## TbIr3B2 [P6/mmm]
r²SCAN results
nearest-neighbour Ir–B distance: 2.22 Å
nearest-neighbour Tb–Tb distance: 3.12 Å

## SrMg<sub>4</sub> [#87]
r²SCAN results
bandwidth of hyperbolic dispersion: 0.00 eV
average interband contribution to Im(ε) in the 800–2500 nm range: 53